First-principles data

Crystal & System & Method & Remark & Result \\
\hline
amorphous Al$_2$O$_3$ film surface with an areal OH density of 7.2/nm² & reaction O-[C4H12NSi]* + HfCl4 → O-HfCl3* + [C4H12NSi]Cl at a full inhibitor layer of bis(dimethylamino)dimethylsilane (bound by SiMe2(NMe2)2 + H* → SiC4H12N* + C2H7N; 1.8 per nm²), surface cell area 1.11 nm², p = 10 Pa & transition-state theory on ωB97M-V//r2SCAN+rVV10 & not checked against measurements; an unconfirmed saddle; one patch of a glass that a learned potential made; the separated products may be too high; the slab has a lower form; with estimated vibrations & log₁₀ of the net reaction rate per surface site (s⁻¹) at 150 °C, side reactions ignored -12.3; log₁₀ of the net reaction rate per surface site (s⁻¹) at 250 °C, side reactions ignored -7.5; log₁₀ of the net reaction rate per surface site (s⁻¹) at 350 °C, side reactions ignored -5.3 \\
a-Si$_3$N$_4$ surface bearing 4.3 NH$_2$ groups and 4.3 NH groups per nm² & reaction [C5H7O2]* + WCl5 → Cl* + [C5H7O2]WCl4 at a full inhibitor layer of acetylacetone (enol) (bound by Hacac + NH2* → C5H7O2* + NH3; 3.4 per nm²), surface cell area 1.16 nm², p = 10 Pa & transition-state theory on rev-vdW-DF2//r2SCAN+rVV10 & not checked against measurements; a higher saddle may lie on the way; from a constrained structure, not a true saddle; its edge-sharing tetrahedra may be unusually reactive; one patch of a glass that a learned potential made; the slab has a lower form; with estimated vibrations & log₁₀ of the net reaction rate per surface site (s⁻¹) at 250 °C, side reactions ignored -27.0; log₁₀ of the net reaction rate per surface site (s⁻¹) at 400 °C, side reactions ignored -21.1; log₁₀ of the net reaction rate per surface site (s⁻¹) at 550 °C, side reactions ignored -17.6 \\
Cu2O(100) with 5.6 bridging OH per nm² (a model of copper's native oxide) & reaction O-H* + Ru(tmm)(CO)3 → O-Ru(CO)3(tmm·H)* (Ru(tmm)(CO)3 = tricarbonyl(trimethylenemethane)ruthenium) at a full inhibitor layer of bis(dimethylamino)dimethylsilane (bound by SiMe2(NMe2)2 + H* → SiC4H12N* + C2H7N; 1.4 per nm²), 1.43 nm² cell, gas at 10 Pa & transition-state theory on HSE06-D3(BJ)//r2SCAN+rVV10 & not checked against measurements; the product can fall back, so it assumes a further step that takes 1 s; with estimated vibrations & log₁₀ of the net reaction rate per surface site (s⁻¹) at 150 °C, side reactions ignored -19.2; log₁₀ of the net reaction rate per surface site (s⁻¹) at 250 °C, side reactions ignored -18.2; log₁₀ of the net reaction rate per surface site (s⁻¹) at 350 °C, side reactions ignored -17.5 \\
amorphous TiO2 with 4.1 OH per nm² & reaction C5H7O2* + H2 → Hacac + H* at a full inhibitor layer of acetylacetone (enol) (bound by Hacac + OH* → C5H7O2* + H2O; 2.0 per nm²), 1.46 nm² cell, gas at 10 Pa & transition-state theory on r2SCAN+rVV10 & this method missed its lab check on layers' densities and losses; one patch of a glass that a learned potential made; the loss may only thin the layer & log₁₀ of the net reaction rate per surface site (s⁻¹) at 150 °C, side reactions ignored -19.3; log₁₀ of the net reaction rate per surface site (s⁻¹) at 250 °C, side reactions ignored -14.1; log₁₀ of the net reaction rate per surface site (s⁻¹) at 350 °C, side reactions ignored -10.7; log₁₀ of the net reaction rate per surface site (s⁻¹) at 450 °C, side reactions ignored -8.3 \\